DFT results

crystal & symmetry & system & theory & tunnelling current at a reverse bias of 0.3 V [log₁₀ of A/cm²] & tunnelling resistance at zero bias [log₁₀ of Ω cm²] & peak forward tunnelling current [log₁₀ of A/cm²] \\
\hline
CsLiMg$_3$Bi$_2$Se & Aem2 & donors: 10, acceptors: 10, bias: 0.3 & Kwant, on bands from HSE06 with spin-orbit coupling & 5.5 & -5.2 & 3.6 \\
In2SeS & R3m & donors: 5, acceptors: 5, bias: 0.3 & Kwant, on bands from HSE06 with spin-orbit coupling & 4.8 & -4.6 & 3 \\